Simulation summary

Q: What does r²SCAN with semicore states give for an O atom (bonded to 3 Ga at 1.79 to 1.94 Å) in amorphous Ga2O3 (non-defective cell, melt-quench realization 8) (remark: such values missed their lab check; a learned potential made the glass)?
A: The electric quadrupole coupling constant C_Q of the O-17 nucleus is 4.78 MHz.

Q: What does r²SCAN with semicore states give for an O atom (bonded to 3 In and 1 Zn at 2.11 to 2.47 Å) in amorphous oxide of In and Zn in the atomic ratio 2:1 (non-defective cell, melt-quench realization 8) (remark: such values missed their lab check; a learned potential made the glass)?
A: The electric quadrupole coupling constant C_Q of the O-17 nucleus is 2.55 MHz.

Task: estimate the LAK on r²SCAN geometries result for an O atom (bonded to 2 In and 1 Ga; 2.56 Å from the defect) at an O vacancy holding one H (charge +1; as H on metal; the missing O was bonded to 2 In, 1 Ga and 1 Zn; nearest metals Ga at 1.7 Å, In at 2.2 Å, In at 2.3 Å, Zn at 2.7 Å and Ga at 3.2 Å) in amorphous In-Ga-Zn oxide (In:Ga:Zn = 3:1:1) (remark: such values missed their lab check; a learned potential made the glass; includes a lasting rearrangement of the glass).
Answer: electric quadrupole coupling constant C_Q of the O-17 nucleus 5.37 MHz

Q: What does LAK on r²SCAN geometries give for an O atom (bonded to 2 In and 1 Zn; 2.97 Å from the defect) at an O vacancy (charge 0; the missing O was bonded to 2 Ga and 1 Zn; nearest metals Ga at 0.9 Å, Ga at 2.0 Å, Zn at 2.2 Å, Zn at 2.9 Å and Ga at 3.2 Å) in amorphous In-Ga-Zn oxide (In:Ga:Zn = 2:3:1) (remark: such values missed their lab check; a learned potential made the glass; includes a lasting rearrangement of the glass)?
A: The electric quadrupole coupling constant C_Q of the O-17 nucleus is 5.55 MHz.

Task: estimate the r²SCAN with semicore states result for an O atom (bonded to 2 In and 1 Ga at 1.93 to 2.13 Å) in amorphous oxide of In and Ga in the atomic ratio 2:1 (non-defective cell, melt-quench realization 8) (remark: such values missed their lab check; a learned potential made the glass).
Answer: electric quadrupole coupling constant C_Q of the O-17 nucleus 5.67 MHz

Q: What does HSE06 on r²SCAN geometries give for an O atom (bonded to 4 Zn; 2.71 Å from the defect) at interstitial H (charge -1; as H on metal; nearest metals Zn at 1.6 Å, Zn at 1.7 Å, Zn at 2.3 Å, Zn at 2.5 Å and Ga at 2.9 Å) in amorphous oxide of Ga and Zn in the atomic ratio 1:2 (remark: such values missed their lab check; a learned potential made the glass; usually not the lowest form at this charge)?
A: The electric quadrupole coupling constant C_Q of the O-17 nucleus is -2.73 MHz.

Q: What does r²SCAN with semicore states give for an O atom (bonded to 4 Zn at 1.95 to 2.03 Å) in amorphous InGaZnO_x (In/Ga/Zn molar ratio 1/1/2) (non-defective cell, melt-quench realization 8) (remark: such values missed their lab check; a learned potential made the glass)?
A: The electric quadrupole coupling constant C_Q of the O-17 nucleus is -1.82 MHz.

Q: What does HSE06 on r²SCAN geometries give for an O atom (bonded to 3 In and 1 Zn; 3.80 Å from the defect) at an O vacancy with one H 2.5 Å away (charge -1; as H on metal; the missing O was bonded to 4 In; the metals nearest to the vacant site are In at 1.9 Å, In at 2.0 Å, In at 2.5 Å, In at 2.7 Å and Ga at 3.6 Å) in a-InGaZnO4 at a low density of 5.53 g/cm³ (remark: such values missed their lab check; a learned potential made the glass; metals trap two of the electrons, and in HSE06 such forms are almost never as stable as charge +1; includes a lasting rearrangement of the glass)?
A: The electric quadrupole coupling constant C_Q of the O-17 nucleus is -1.47 MHz.

Q: What does LAK on r²SCAN geometries give for an O atom (bonded to 2 In, 1 Ga and 1 Zn; 3.34 Å from the defect) at an O vacancy (charge +2; the missing O was bonded to 4 In; nearest metals In at 2.3 Å, In at 2.5 Å, In at 2.6 Å, In at 2.9 Å and In at 3.2 Å) in amorphous InGaZnO_x (In/Ga/Zn molar ratio 3/2/1) (remark: such values missed their lab check; a learned potential made the glass)?
A: The electric quadrupole coupling constant C_Q of the O-17 nucleus is -2.48 MHz.

Task: estimate the r²SCAN result for an O atom (of a hydroxyl; neighbours Ga at 2.06 Å (which has 5 O), In at 2.12 Å (5 O); H at 0.993 Å; 0.99 Å from the defect) at interstitial H (charge -1; as a hydroxyl; nearest metals Ga at 2.4 Å, In at 2.4 Å, Ga at 2.5 Å, Zn at 2.6 Å and Ga at 2.7 Å) in amorphous InGaZnO_x (In/Ga/Zn molar ratio 1/4/1) (remark: such values missed their lab check; a learned potential made the glass; metals trap two of the electrons, and in HSE06 such forms are almost never as stable as charge +1).
Answer: electric quadrupole coupling constant C_Q of the O-17 nucleus -5.06 MHz and quadrupolar asymmetry parameter ηQ 0.83

Q: What does r²SCAN give for an O atom (neighbours Ga at 1.92 Å (which has 4 O), Ga at 1.94 Å (4 O), Zn at 2.01 Å (3 O), Zn at 2.07 Å (4 O); 3.51 Å from the defect) at an O vacancy holding one H (charge +1; as H on metal; the missing O was bonded to 1 Ga and 3 Zn; nearest metals Zn at 1.9 Å, Zn at 1.9 Å, Ga at 2.4 Å, Zn at 3.0 Å and Ga at 3.4 Å) in amorphous InGaZnO_x (In/Ga/Zn molar ratio 1/3/2) (remark: such values missed their lab check; a learned potential made the glass)?
A: The electric quadrupole coupling constant C_Q of the O-17 nucleus is 2.62 MHz and the quadrupolar asymmetry parameter ηQ is 0.69.

Q: What does r²SCAN with semicore states give for an O atom (bonded to 2 Ga and 1 Zn at 1.82 to 1.95 Å) in amorphous In-Ga-Zn oxide (In:Ga:Zn = 1:2:1) (defect-free, quenched sample 7) (remark: such values missed their lab check; a learned potential made the glass)?
A: The electric quadrupole coupling constant C_Q of the O-17 nucleus is -4.92 MHz.

Q: What does LAK on r²SCAN geometries give for an O atom (bonded to 4 In; 2.96 Å from the defect) at interstitial H (charge -1; as H on metal; nearest metals In at 1.9 Å, In at 2.0 Å, In at 2.8 Å, In at 3.0 Å and In at 3.3 Å) in amorphous In2O3 (remark: such values missed their lab check; a learned potential made the glass; usually not the lowest form at this charge)?
A: The electric quadrupole coupling constant C_Q of the O-17 nucleus is 2.66 MHz.

Q: What does HSE06 on r²SCAN geometries give for an O atom (bonded to 3 In and 1 Zn; 2.94 Å from the defect) at interstitial H (charge +1; as a hydroxyl; nearest metals Zn at 2.3 Å, Zn at 2.3 Å, In at 2.5 Å, In at 2.6 Å and In at 2.7 Å) in amorphous oxide of In and Zn in the atomic ratio 5:1 (remark: such values missed their lab check; a learned potential made the glass; the sign means little, as η is near 1)?
A: The electric quadrupole coupling constant C_Q of the O-17 nucleus is 2.93 MHz.

Task: estimate the LAK on r²SCAN geometries result for an O atom (bonded to 3 In and 1 Zn; 2.89 Å from the defect) at an O vacancy with one H 4.4 Å away (charge -1; as H on metal; the missing O was bonded to 3 In; the metals nearest to the vacant site are In at 1.5 Å, In at 2.2 Å, Ga at 2.5 Å, In at 2.7 Å and In at 3.5 Å) in amorphous InGaZnO_x (In/Ga/Zn molar ratio 3/1/2) (remark: such values missed their lab check; a learned potential made the glass; it may ionize in a larger cell; metals trap two of the electrons, and in HSE06 such forms are almost never as stable as charge +1; includes a lasting rearrangement of the glass).
Answer: electric quadrupole coupling constant C_Q of the O-17 nucleus 1.85 MHz

Task: estimate the r²SCAN result for an O atom (neighbours Ga at 1.86 Å (which has 4 O), Ga at 1.92 Å (5 O), In at 2.03 Å (5 O); 2.39 Å from the defect) at interstitial H (charge -1; as H on metal; nearest metals Ga at 1.6 Å, Ga at 2.1 Å, In at 2.9 Å, Ga at 3.0 Å and Ga at 3.0 Å) in amorphous oxide of In and Ga in the atomic ratio 1:5 (remark: such values missed their lab check; a learned potential made the glass; usually not the lowest form at this charge).
Answer: electric quadrupole coupling constant C_Q of the O-17 nucleus 6.78 MHz and quadrupolar asymmetry parameter ηQ 0.34